First-principles data

Calculations on an O atom (neighbours Ga at 1.88 Å (which has 5 O), Ga at 1.89 Å (4 O), Zn at 2.10 Å (4 O), Zn at 2.12 Å (6 O)) in a-InGaZnO (In:Ga:Zn = 2:3:1) (defect-free quenched configuration #1) with r2SCAN meta-GGA (remark: not checked against measurements; a learned potential made the glass) yield an O 1s BE shift (initial state only) vs. mean O BE of the defect-free film of -0.12 eV.
With r2SCAN+rVV10//rev-vdW-DF2, we obtain for SiH2Cl adsorbed on Si-terminated tetragonal MoSi2(112) precovered with 4.0 N(CH3)2 per nm² (1.24 nm² cell) (remark: the same calculation in rev-vdW-DF2 missed its lab check on clean surfaces) a ΔEf (vs. SiH₄(g), HCl(g), H₂(g)) of -1.30 eV.
Calculations on a 3-layer stack of H-MoTe2 in AbA BaB AbA stacking (sites lettered from the bottom, anions in capitals) with r2SCAN+rVV10 (remark: not checked against measurements) yield an interlayer binding energy per interface of 22.52 meV/Å², an electrostatic potential of the top vacuum region relative to the bottom one of 0.0 mV and a P_2D (out of plane, positive upward) of 0.000 pC/m.
With r2SCAN meta-GGA, we obtain for a Zn atom (bonded to 4 O; 3.20 Å from the defect) at an O vacancy holding two H (charge 0; as two H on metals; the missing O was bonded to 2 In and 1 Ga; nearest metals Ga at 1.8 Å, In at 2.1 Å, In at 2.4 Å, Ga at 3.4 Å and Zn at 3.5 Å) in amorphous In-Ga-Zn oxide (In:Ga:Zn = 3:1:2) (remark: not checked against measurements; a learned potential made the glass; with the core hole its sign may differ) a Zn 1s BE shift (initial state only) vs. mean Zn BE of the defect-free film of 0.33 eV and an initial-state Zn 1s core-level binding energy shift relative to the same atom in the defect-free structure of 0.08 eV.